First-principles data

DFT-LDA gives IrCu₃ (space group #194) an average DOS within approximately ±0.2 eV of the Fermi level of 0.907 states/eV per atom.
r2SCAN+SOC gives CaF2-type PtAl₂ an average DOS within approximately ±0.2 eV of the Fermi level of 0.380 states/eV per atom.